Computed values

Bi1 S6 Sc3 (Fdd2, No. 43), (001) slab; r²SCAN+rVV10; surface energy 0.5 J/m^2
Fe2Ni (Cmcm); DFT-r2SCAN; total magnetic moment per atom 2.2 μ_B/atom
Be1 S4 Zn3 (I-42m, No. 121); r²SCAN+rVV10; compression modulus 85 GPa
ThRu3B2 (P6/mmm); DFT-r2SCAN; shear modulus 110 GPa; elastic modulus 286 GPa